Q: What does DFT-r2SCAN give for La₂Sc₂Pt₂O (No. 139)?
A: The wavelength of the reflectance dip is 430 nm and the reflectivity at the bottom of the spectral dip is 32 %.

Task: estimate the DFT-r2SCAN result for BaAu₂As₂ (No. 12).
Answer: wavelength of the reflectance dip 720 nm and reflectivity at the bottom of the spectral dip 34 %

Task: estimate the DFT-r2SCAN result for Mg₂NiIn₂ (No. 72).
Answer: wavelength of the reflectance dip 550 nm and reflectivity at the bottom of the spectral dip 61 %

Q: What does DFT-r2SCAN give for TiFe₂Ni (No. 123)?
A: The wavelength of the reflectance dip is 420 nm and the reflectivity at the bottom of the spectral dip is 53 %.

Task: estimate the r²SCAN+rVV10 result for Ca4BiAsN (I4mm).
Answer: wavelength of the reflectance dip 700 nm and reflectivity at the bottom of the spectral dip 3 %

Task: estimate the r²SCAN+rVV10 result for La4GeP2S (P2/m).
Answer: wavelength of the reflectance dip 530 nm and reflectivity at the bottom of the spectral dip 29 %

Task: estimate the DFT-r2SCAN result for Sc₄IrAu₂ (No. 166).
Answer: wavelength of the reflectance dip 440 nm and reflectivity at the bottom of the spectral dip 33 %

Q: What does DFT-r2SCAN give for KHf₄CN₄ (No. 166)?
A: The wavelength of the reflectance dip is 480 nm and the reflectivity at the bottom of the spectral dip is 21 %.

Task: estimate the DFT-r2SCAN result for Fe₃Ir (No. 225).
Answer: wavelength of the reflectance dip 430 nm and reflectivity at the bottom of the spectral dip 47 %

Q: What does DFT-r2SCAN give for Sc₃IrCu₂ (No. 164)?
A: The wavelength of the reflectance dip is 390 nm and the reflectivity at the bottom of the spectral dip is 32 %.

Task: estimate the DFT-r2SCAN result for Ca3AgIn3Si2 (P-62m).
Answer: wavelength of the reflectance dip 690 nm and reflectivity at the bottom of the spectral dip 52 %

Q: What does r²SCAN+rVV10 give for NbBS (P-3m1)?
A: The wavelength of the reflectance dip is 740 nm and the reflectivity at the bottom of the spectral dip is 37 %.

Q: What does DFT-r2SCAN give for Sc₄RhPd₂Au (No. 166)?
A: The wavelength of the reflectance dip is 450 nm and the reflectivity at the bottom of the spectral dip is 23 %.

Q: What does DFT-r2SCAN give for BaCu₂Sb₂ (No. 129)?
A: The wavelength of the reflectance dip is 670 nm and the reflectivity at the bottom of the spectral dip is 32 %.

Task: estimate the DFT-r2SCAN result for Ti5Ir4Zn (P4/mmm).
Answer: wavelength of the reflectance dip 480 nm and reflectivity at the bottom of the spectral dip 46 %

Task: estimate the DFT-r2SCAN result for ScZrIrPt (No. 216).
Answer: wavelength of the reflectance dip 460 nm and reflectivity at the bottom of the spectral dip 26 %

Task: estimate the DFT-r2SCAN result for Ti₃Rh₂Sn₃ (No. 189).
Answer: wavelength of the reflectance dip 460 nm and reflectivity at the bottom of the spectral dip 49 %

Task: estimate the r²SCAN+rVV10 result for TaNiSe₅ (No. 63).
Answer: wavelength of the reflectance dip 410 nm and reflectivity at the bottom of the spectral dip 32 %

Q: What does DFT-r2SCAN give for LaGa₅ (No. 139)?
A: The wavelength of the reflectance dip is 520 nm and the reflectivity at the bottom of the spectral dip is 59 %.

Task: estimate the DFT-r2SCAN result for LaPd4Sn12 (Im-3).
Answer: wavelength of the reflectance dip 740 nm and reflectivity at the bottom of the spectral dip 63 %

Q: What does r²SCAN+rVV10 give for CaSnSb (No. 129)?
A: The wavelength of the reflectance dip is 400 nm and the reflectivity at the bottom of the spectral dip is 37 %.

Q: What does DFT-r2SCAN give for La₂Zn₄AlGe₃ (No. 115)?
A: The wavelength of the reflectance dip is 410 nm and the reflectivity at the bottom of the spectral dip is 54 %.

Q: What does DFT-r2SCAN give for Zr₂TiNi₂ (No. 71)?
A: The wavelength of the reflectance dip is 490 nm and the reflectivity at the bottom of the spectral dip is 50 %.

Task: estimate the DFT-r2SCAN result for Ba₂In₅Ga₃ (No. 115).
Answer: wavelength of the reflectance dip 620 nm and reflectivity at the bottom of the spectral dip 58 %